When CrZn6 (Fm-3m) is calculated with r2SCAN, the interband part of Im ε(ω) at a photon energy of 0.5 eV is 48, the interband part of Im ε(ω) at a photon energy of 0.75 eV is 32, the interband part of Im ε(ω) at a photon energy of 1 eV is 36, the interband part of Im ε(ω) at a photon energy of 1.25 eV is 43, the interband part of Im ε(ω) at a photon energy of 1.5 eV is 42 and the interband part of Im ε(ω) at a photon energy of 2 eV is 31.
When Er3Ir4Ge13 (Pm-3n) is calculated with r2SCAN, the minimum iridium–germanium bond distance d_min is 2.48 Å, the nearest-neighbour spacing d(Ge–Ge) is 2.58 Å and the minimum erbium–germanium bond distance d_min is 3.11 Å.
We ran r2SCAN+rVV10 shifted to the HSE06 gap on C₂₆H₃₂Cd₂N₆O₁₂ (P-1) and found that its refractive index at 589 nm in a direction 25° from the a axis is 1.54, its n(589 nm) at 28° from c is 1.85 and its refractive index at 589 nm in a direction 49° from the b axis is 1.87.
When LaGaAl₂ (Ama2) is calculated with r2SCAN, the bulk modulus B is 67 GPa.